monoclinic ZrTa8Nb2(001) in C2/m (14.3 Å thin film) was studied in r2SCAN+D3(BJ)+SOC, where its WF equals 3.79 eV.

trigonal V2Fe(11-20) in P-3m1 (8.1 Å thin film) was studied in BEEF-vdW, where its WF equals 4.77 eV.

Within rVV10, tetragonal NpPd2Si2(100) in I4/mmm (6.0 Å thin film) (remark: not the ground state) is found to have a WF of 4.22 eV.

trigonal Ta2W(10-10) in P-3m1 (7.9 Å thin film) was studied in r2SCAN+SOC, where its WF equals 3.95 eV.